[r2SCAN+rVV10] C32H16Cl2N8Sn (space group P-1, #2): calculated electronic band gap = 1.1 eV
[r2SCAN] Ti12NiAl3 (space group P4/mmm, #123): calculated electronic band gap = 0.0 eV
[HSE06] Bi3Mn2Sb3O14 (space group R-3m, #166): calculated electronic band gap = 2.7 eV
[HSE06] Tb2GeB2O8 (space group Pbcn, #60) (remark: 4f levels left out): calculated electronic band gap = 6.7 eV
[HSE06] Nd4NI3Cl2 (space group C2/m, #12) (remark: 4f levels left out): calculated electronic band gap = 0.0 eV
[r2SCAN] Sr3GaSn2 (space group Pnma, #62): calculated electronic band gap = 0.0 eV
[HSE06] ScGeTe3 (space group P21/m, #11): calculated electronic band gap = 0.0 eV
[HSE06] CuCrTiS4 (space group Pnma, #62): calculated electronic band gap = 1.0 eV
[r2SCAN] CoIrZnAl (space group F-43m, #216): calculated electronic band gap = 0.0 eV
[r2SCAN] Hf3Ti3NiSb2 (space group P-62m, #189): calculated electronic band gap = 0.0 eV
[r2SCAN] Sc3MoAl8 (space group R3m, #160): calculated electronic band gap = 0.0 eV
[r2SCAN] AuSnAs2 (space group C2/m, #12): calculated electronic band gap = 0.0 eV